We ran PBE+D3 on rocksalt CaO and found that its calculated minimum direct band gap is 4.005 eV. When it is measured, the smallest direct gap is 6.88 eV (NaCl type, single crystal, 2 K, direct gap at X point). We ran r2SCAN meta-GGA on RbS3Cl [R3m, rhombohedral] and found that its calculated minimum direct band gap is 1.913 eV.